DFT results

Compound	System	Method	Remark	Length of the As-H bond before it breaks [Å]
otherwise clean GaAs(111)B-2×2	reaction H* → H(g) (desorption of a radical) at a surface As adatom, adjacent to a bare arsenic site, in-plane cell area 1.66 nm²	r2SCAN+rVV10	the surface rearranged as it relaxed	1.53